Simulation summary

[rev-vdW-DF2] atomic C on the Ti(0001) surface, 1.9 C atoms/nm², most stable site (remark: magnetic, but relaxed without spin): vibrational frequency of C in the fixed host (lowest of three modes) = 343 cm⁻¹, vibrational frequency of C in the fixed host (middle of three modes) = 484 cm⁻¹, vibrational frequency of C in the fixed host (highest of three modes) = 624 cm⁻¹
[r2SCAN] additional C atom in a-Ta75Si25, one cell, most favorable site, Ta–2.15/2.16/2.17/2.18/2.28/2.36 Å (remark: a most stable site has a host atom moved to another place, and a lower one may have been missed; a learned potential made the glass): vibrational frequency of C in the fixed host (lowest of three modes) = 475 cm⁻¹, vibrational frequency of C in the fixed host (middle of three modes) = 636 cm⁻¹, vibrational frequency of C in the fixed host (highest of three modes) = 669 cm⁻¹